Simulation summary

compound, space group, case, functional, remark, result
gas-phase reaction ZrI4 + H2S → ZrI3(SH) + HI, -, -, PBE0-D3(BJ), -, magnitude of the transition state's imaginary frequency 99 cm-1; S-H distance in the transition state (breaking bond) 1.926 Å; Zr-I distance in the transition state (breaking bond) 3.329 Å; I-H distance in the transition state (forming bond) 1.731 Å; Zr-S distance in the transition state (forming bond) 2.514 Å
"dehydrated amorphous SiO2 with strained, exposed Si sites and 1.4 free OH/nm²", -, "surface Si atom (bonded to 4 O, and to Cl of the adsorbate; 1.5 Å below the adsorbate-free surface's top heavy atom) beside intact adsorbed MoOCl4, at a coverage of 0.69/nm²", r2SCAN ΔSCF on r2SCAN+rVV10 geometries, "its lab check passed, but had no case like this; one small patch, and a learned potential made the glass; the surface is metastable, as it has a lower form; at best metastable, as a reacted form is lower", "core-level Si 2p3/2 binding energy (from the vacuum level of the adsorbate-free surface, calibrated to one measured line) 109.71 eV; core-level Si 2p3/2 binding-energy shift (relative to the substrate's own line) 0.90 eV; initial-state part of the Si 2p3/2 shift (relative to the substrate's own line) 1.36 eV; final-state (screening) part of the Si 2p3/2 shift (relative to the substrate's own line) -0.46 eV"
the reaction CO2* → CO* + O* on Ru(0001) precovered with 11.8 O per nm², -, 1.02 nm² cell, harmonic transition-state theory on r2SCAN+rVV10//rev-vdW-DF2, the same calculation in rev-vdW-DF2 missed its lab check on clean surfaces' barriers, "log10 of the forward rate constant in s⁻¹ (200 °C) -2.3; log10 of the forward rate constant in s⁻¹ (300 °C) 0.0; log10 of the forward rate constant in s⁻¹ (400 °C) 1.6; log10 of the backward rate constant in s⁻¹ (300 °C, per site at unit coverages) -0.8; log10 of the reaction probability per collision from the gas (300 °C, if the layer doesn't block it) -11.8"
"As–La pair (neutral atoms, isolated)", -, "lowest-energy state found, separate α and β spatial orbitals", scalar-relativistic r2SCAN, -, expectation value of S² (0.3 Å apart) 2.01; expectation value of S² (0.35 Å apart) 2.01; expectation value of S² (0.4 Å apart) 0.00; expectation value of S² (0.45 Å apart) 0.00; expectation value of S² (0.5 Å apart) 2.00; expectation value of S² (0.6 Å apart) 12.01
amorphous indium gallium zinc oxide with an atomic ratio of In:Ga:Zn = 2:1:1, -, "In atom (bonded to 5 O at 2.10 to 2.23 Å), pristine structure from quench run 1", HSE06 on r2SCAN geometries, "such values missed their lab check, which had only other elements; a learned potential made the glass; the sign means little, as η is near 1", quadrupole coupling C_Q of ¹¹⁵In 45 MHz
YPd2O4, #88, r²SCAN geometry, r2SCAN, -, ballistic conductance per area (across the (001) plane) 0.0328 ×10¹⁵ S/m²; ballistic conductance per area (across the (100) plane) 0.301 ×10¹⁵ S/m²; ballistic conductance per area (across the (110) plane) 0.388 ×10¹⁵ S/m²; ballistic conductance per area (across the (101) plane) 0.263 ×10¹⁵ S/m²; ballistic conductance per area (across the (111) plane) 0.359 ×10¹⁵ S/m²
sinoite (Si2ON2), -, Cu dopant on a Si site, r2SCAN, -, "distance from the Cu atom to its nearest neighbour, N (charge -3) 1.93 Å; displacement of the Cu atom from the lattice site (charge -3) 0.11 Å"
gaseous TaCl2Br⁺, -, "doublet, cation of: bromodichlorotantalum", ωB97X-D3(BJ), -, Ta-Cl distance (center to ligand) 2.204 Å; Ta-Br distance 2.340 Å; Br-Ta-Cl angle 120 degrees; Cl-Ta-Cl angle 120 degrees
"Pb–Bi pair (neutral atoms, isolated)", -, "lowest-energy electronic solution found, interaction potential in units of the bare nucleus–nucleus Coulomb energy", scalar-relativistic r2SCAN, "not checked against measurements; lacks spin-orbit coupling, which matters here", screening function (2 Å apart) 9.63e-05; screening function (2.2 Å apart) 1.25e-05; screening function (2.4 Å apart) -2.78e-05; screening function (2.6 Å apart) -4.88e-05
gaseous AlMe3(C2H4)⁺, -, "doublet, cation of: (ethylene)trimethylaluminium", ωB97X-D3(BJ), -, highest Hirshfeld spin population on one methyl ligand 0.75; Hirshfeld spin population on the ethylene ligand 0.01
CaAuAl, #62, "r2SCAN cell and atomic positions, with c > a > b", r2SCAN with spin–orbit coupling, -, ballistic conductance per area (across the (111) plane) 0.373 ×10¹⁵ S/m²
first intermediate in the aqueous cleavage of the Si-O bond of Si(CH3)(OH)2-OH (a cluster model of a low-k organosilicate) by HF2⁻, -, "3 further explicit waters, etchant at 1 mol/L, associative path; at this point: adduct", ωB97M-V/SMD//B3LYP-D4, -, Si-O Wiberg bond order (bond to the leaving group) 0.51; intrinsic atomic orbital charge on the central Si 1.82 e; intrinsic atomic orbital charge on the leaving O -0.84 e; Si-F Wiberg bond order (new bond) 0.44
pristine MgO (100) facet, -, "surface O atom (bonded to 4 Mg, and to Si of the adsorbate; 0.5 Å above the adsorbate-free surface's top heavy atom) beside intact adsorbed SiCl4, at a coverage of 0.71/nm²", PBEsol ΔSCF on r2SCAN+rVV10 geometries, "its lab check passed, but had no case like this; a bond of the surface opens", "core-level O 1s binding energy (from the vacuum level of the adsorbate-free surface, calibrated to one measured line) 536.10 eV; core-level O 1s binding-energy shift (relative to the substrate's own line) 2.06 eV"
low-density a-InGaZnO4 model with ρ = 5.53 g·cm⁻³, -, "O atom (bonded to 1 In and 2 Ga at 1.86 to 2.16 Å), pristine structure from quench run 8", r2SCAN with semicore states, such values missed their lab check; a learned potential made the glass, quadrupole coupling C_Q of ¹⁷O 4.37 MHz
oxidative addition reaction Rh(CH2CHCH2)(CO)2 + HCl → RhH(CH2CHCH2)Cl(CO)2 in the gas phase, -, -, CCSD(T)//ωB97X-D3(BJ), "the same calculation in ωB97M-V missed its lab check on activation energies; its basis overbinds saddles with such heavy atoms, so the barrier is probably too low", "activation enthalpy at 298 K (from separated reactants, singlet path) 52.1 kJ/mol"
β-Si3N4(0001) slab terminated by 6.0 NH2 and 6.0 NH per square nanometer of surface, -, "B atom (bonded to 3 F, and to N of the surface) of intact adsorbed BF3, at a coverage of 0.67/nm²", HSE06 ΔSCF on r2SCAN+rVV10 geometries, "its lab check passed, but had no case like this", "core-level B 1s binding energy (from the vacuum level of the adsorbate-free surface, calibrated to one measured line) 197.52 eV"
Si22C22O33H66 model of organosilicate glass (SiCOH) with a methyl-to-silicon ratio of 1, -, "one H2O molecule, saddle-point configuration at the limiting constriction of one cell, centered 1.65 Å from the nearest atom of the unperturbed glass matrix, minimum contact distance 2.07 Å (H to H)", r2SCAN+rVV10, the glass is a bond-switching model; a lower path may be missing, harmonic wavenumber of the guest with the glass held still (highest mode) 3850 cm-1; harmonic wavenumber of the guest with the glass held still (2nd highest mode) 3720 cm-1; harmonic wavenumber of the guest with the glass held still (3rd highest mode) 1630 cm-1; harmonic wavenumber of the guest with the glass held still (4th highest mode) 380 cm-1; harmonic wavenumber of the guest with the glass held still (5th highest mode) 300 cm-1; harmonic wavenumber of the guest with the glass held still (6th highest mode) 250 cm-1
the gas-phase dissociative electron attachment e⁻ + SiF2(OH) → SiF(OH)⁻ + F, -, -, PBE0-D3(BJ)//ωB97X-D3(BJ), not checked against measurements, thermochemical threshold energy at 0 K 4.44 eV
gaseous SnF3Cl⁻, -, "doublet, anion of: chlorotrifluorotin", ωB97X-D3(BJ), -, shortest Sn-F distance (center to ligand) 1.951 Å; longest Sn-F distance (center to ligand) 2.003 Å; Sn-Cl distance 2.517 Å; smallest Cl-Sn-F angle 97 degrees; largest Cl-Sn-F angle 159 degrees; smallest F-Sn-F angle 96 degrees
"hydroxylated wurtzite ZnO(0001) with 5.6 nm⁻² bridging OH, dosed to an adsorbed HF coverage of 7.4 nm⁻²", -, "removal of one surface atom as ZnF2(g), 1.08 nm² supercell", rev-vdW-DF2//r2SCAN+rVV10, "not checked against measurements; a rebuilt layer, which a real surface needn't reach; an upper bound; the polar slab has an unscreened field", "removal energy (at the easiest site found, with any ligands taken from the surface) 3.30 eV"
Sb-substituted polar orthorhombic Hf0.5Zr0.5O2 with Sb on 12.5% of cation sites and 3.12% of the O sites vacant to compensate it, -, "σ = 0, Hf14Zr14Sb4O62 SQS (one configuration), monodomain, direction 1 = longest axis, direction 3 = +P defined from the fluorite structure", r2SCAN+rVV10, not checked against measurements, elastic constant C44 80 GPa; elastic constant C55 51 GPa; elastic constant C66 99 GPa
a single Cu adatom on two layers of pseudomorphic Ni on Cu(100), -, -, RPBE, not checked against measurements; the added element's arrangement is assumed, hopping diffusion barrier in the easiest direction 0.528 eV; barrier for exchange with a surface atom 0.913 eV
"Zn and Ge co-doped wurtzite GaN (4.17% and 4.17% of cation sites, respectively)", -, "stress-free, Ga44Zn2Ge2N48 SQS supercell, one configuration, monodomain", r2SCAN+rVV10, -, clamped-ion piezoelectric constant e33 -0.87 C/m²; internal-strain part of the piezoelectric constant e33 1.65 C/m²; clamped-ion elastic constant C33 464 GPa
pristine TiN (100) facet, -, "surface Ti atom (bonded to 5 N, and to F of the adsorbate; 0.2 Å above the adsorbate-free surface's top heavy atom) beside the adsorbed product of the step MoF6 → MoF5* + F*, at a coverage of 0.86/nm²", PBEsol ΔSCF on r2SCAN+rVV10 geometries, "its lab check passed, but had no case like this; the program warned about the relaxation's electronic state; may be in another magnetic state; its calibration, in a metal, may not carry over; the product may have lower forms; may include a change of magnetic state", "core-level Ti 2p3/2 binding energy (from the Fermi level, calibrated to one measured line) 455.20 eV"